Q: What does GGA-PBEsol give for the Ba-Pd-Cd-Ga compound BaPdCdGa [R3m]?
A: The formation energy is -0.47 eV per atom.

Q: What does GGA-PBEsol give for lead tin sulfide (Pb₃SnS₄) [C2/m] (-0.75% biaxial strain in the (001) plane)?
A: The volume is 24.9 Å³ per atom.

Task: estimate the GGA-PBEsol result for ordered CuIn₀.₅Al₀.₅S₂ [I-42m].
Answer: formation energy -0.68 eV per atom

Q: What does r2SCAN+rVV10 give for 2H-SiC [P63mc] (-1.5% biaxial strain in the (11-20) plane)?
A: The energy relative to the unstrained cell is 8.711 meV/atom and the mean in-plane stress, positive in tension is -9.107 GPa.

Q: What does HSE give for BaPt2Al2 [I4/mmm] (on the lattice of BaPt2Zn2)?
A: The theoretical band gap is 0.00 eV.

Task: estimate the GGA-PBEsol result for the Mo-Rh-Al compound MoRh₂Al [I4/mmm] (remark: without LO-TO splitting).
Answer: highest zone-center phonon 322 cm⁻¹

Task: estimate the HSE result for the Sc-Cu-Zn compound Sc₃Cu₂Zn [P4/mmm].
Answer: formation energy -0.32 eV per atom

Q: What does GGA-PBEsol give for tin lead oxide (Sn₃Pb₅O₁₂) [P1] (remark: doubtful)?
A: The static dielectric constant is 27.2.

Task: estimate the GGA-PBEsol result for the Mn-Co-Sn compound MnCo₂Sn₃ [Cmmm].
Answer: bulk modulus 127 GPa

Q: What does GGA-PBEsol give for GaSiO₃ [P-31m] (+2.25% shear strain between [0001] and [11-20]) (remark: without LO-TO splitting)?
A: The highest zone-center phonon is 800 cm⁻¹.

Task: estimate the LDA result for CaMgHf2O6 [Imm2].
Answer: electron effective mass 0.61 electron masses

Q: What does PET-OMAD-S (machine-learned potential) give for the Nb-In-Ga compound NbInGa [Cmcm]?
A: The volume is 18.0 Å³ per atom.

Task: estimate the GGA-PBEsol result for AuCuInGaTe3Se [P1].
Answer: transverse speed of sound in a polycrystal 1.749 km/s and elastic Debye temperature 192.3 K

Task: estimate the rev-vdW-DF2 result for the Ag-Cu-In compound AgCuIn₂ [Amm2] (remark: doubtful).
Answer: mean Fermi velocity 11.40 10⁵ m/s

Task: estimate the GGA-PBEsol result for ordered HfIn₀.₅Ga₀.₅ [Amm2].
Answer: density of states within about 0.2 eV of the Fermi level 0.553 states/eV per atom, mean Fermi velocity 5.515 10⁵ m/s, shear modulus (Hill average) 54.68 GPa, Young's modulus (Hill average) 141.8 GPa, Drude plasma energy (mean over directions) 4.950 eV and resistivity times mean free path, ρλ (mean over directions) 12.11 10⁻¹⁶ Ω m²

Q: What does MACE-MPA-0 (machine-learned potential) give for the Ti-Mo compound Ti₃Mo₂ [R-3m]?
A: The bulk modulus is 148 GPa.